Within r2SCAN+rVV10, HfCl4 adsorbed on a full inhibitor layer of bis(dimethylamino)dimethylsilane (bound by SiMe2(NMe2)2 + H* → SiC4H12N* + C2H7N; 2.0 per nm²), less one molecule per cell, on OH- and NH-terminated β-Si3N4(0001) (6.0 OH/nm², 6.0 NH/nm²) (1.50 nm² of surface per supercell) (remark: the slab has a lower form) is found to have a minimum interatomic distance between Cl of the adsorbed molecule and H of the substrate surface of 2.35 angstrom, a minimum interatomic distance between Hf of the adsorbed molecule and O of the substrate surface of 1.98 angstrom, a vertical position of the precursor's Hf atom relative to the topmost non-hydrogen atom of the unperturbed layer, positive above of -0.9 angstrom and a total Bader charge of the adsorbed molecule of -0.16 e.

MoO2Cl2 adsorbed on a full inhibitor layer of iodoethane (bound by EtI + H* → C2H5* + HI; 4.5 per nm²) on OH-terminated amorphous Al2O3 (7.2 OH nm⁻²) (1.11 nm² of surface per supercell) was studied in r2SCAN+rVV10 (remark: one patch of a glass that a learned potential made; the slab has a lower form), where its minimum interatomic distance between Cl of the adsorbed molecule and H of the substrate surface equals 2.06 angstrom, its minimum interatomic distance between Mo of the adsorbed molecule and O of the substrate surface equals 2.04 angstrom, its vertical position of the precursor's Mo atom relative to the topmost non-hydrogen atom of the unperturbed layer, positive above equals -1.2 angstrom and its total Bader charge of the adsorbed molecule equals -0.21 e.